{"compound": "monoclinic W3TaSi8", "space_group": "C2/m, No. 12", "method": "PET-OMat-S (machine-learned potential)", "cell volume per atom [Å³/atom]": 13.9}
{"compound": "orthorhombic Zn2CdMg2Se5 (100) surface", "space_group": "Imm2, No. 44", "system": "film thickness 6.2 Å", "method": "r2SCAN+D3(BJ)", "remark": "doubtful: it includes the strain energy of another functional's geometry", "surface energy σ [J/m^2]": 0.59}
{"compound": "Au8Ge", "space_group": "I4/mmm", "system": "(110) surface, 12.3 Å film", "method": "EV93", "WF [eV]": 4.21}
{"compound": "monoclinic PtCoSe4", "space_group": "P2/m, No. 10", "system": "ultrathin sheet, number of layers: 1", "method": "r2SCAN meta-GGA", "remark": "doubtful: it includes the strain energy of another functional's geometry", "enthalpy of formation [eV/atom]": -0.29}
{"compound": "AgCoCl3", "space_group": "Cmc21", "method": "PET-OMat-S+D3(BJ) (machine-learned potential)", "remark": "not the ground state", "wavenumber of the lowest-lying optical phonon at the Brillouin zone centre (negative if imaginary) [cm^-1]": 13.99}
{"compound": "trigonal IrTiSi", "space_group": "P31m, No. 157", "system": "Mn on the Ti site, 1/9 substitution", "method": "r2SCAN meta-GGA", "DOS near E_F (about ±0.4 eV) [states/eV per atom]": 0.566, "spin polarization near E_F [%]": -1.25, "net magnetic moment of the simulation cell (spin only) [μB]": 3.404, "maximum site-projected spin moment [μB]": 3.839}
{"compound": "Rb2PdAgF6", "space_group": "I4/mmm", "system": "Ba substituting for Rb, 1 in 6", "method": "HSE06 hybrid DFT", "remark": "doubtful: a missing or small moment may come from starting with too little spin, or none", "substitutional energy [eV]": -3.57}
{"compound": "tetragonal Al4PAs3", "space_group": "P-4m2, No. 115", "system": "Cd on the Al site (next to 4 As), 1/16 substitution", "method": "HSE06 hybrid DFT", "substitutional energy [eV]": 1.95}
{"compound": "Ni5Cu2Au2", "space_group": "Immm", "method": "BEEF-vdW", "remark": "doubtful: it includes the strain energy of another functional's geometry", "enthalpy of formation [eV/atom]": 0.11}
{"compound": "Mn2GeI6", "space_group": "P-31m", "system": "neutral Cu interstitial, 27-atom cell", "method": "r2SCAN meta-GGA", "remark": "not the ground state", "net magnetic moment of the simulation cell (spin only) [μB]": 29, "maximum site-projected spin moment [μB]": 4.612}
{"compound": "antifluorite magnesium germanide", "system": "Be on the Mg site, 1/32 substitution", "measured": "undoped Mg2Ge (cubic, Fm-3m): band gap 0.55 eV", "method": "HSE06 hybrid DFT", "theoretical largest E_g near the Fermi energy [eV]": 0.502, "theoretical highest occupied to lowest unoccupied eigenvalue gap [eV]": 0.502}
{"compound": "cubic Ir3Cr", "space_group": "Pm-3m, No. 221", "measured": "a = 3.801 Å (α', ordered Cu3Au type)", "method": "DFT (PBEsol)", "unit-cell edge length a [Å]": 3.777, "theoretical density [g cm⁻³]": 19.37, "mean NN distance [Å]": 2.671, "minimum atomic pair distance r_min [Å]": 2.671}